Calculated properties

When MnHfO₄ (P2/c) is calculated with r2SCAN+U shifted to the HSE06 gap, the onset of direct absorption at 1 per μm is 3.49 eV, the computed onset above band gap is 0.32 eV, the onset of direct absorption at 10 per μm is 3.80 eV, the direct absorption at 589 nm is 0.00 per μm and the efficiency of an ideal solar cell 0.5 μm thick by direct absorption is 1.2 %.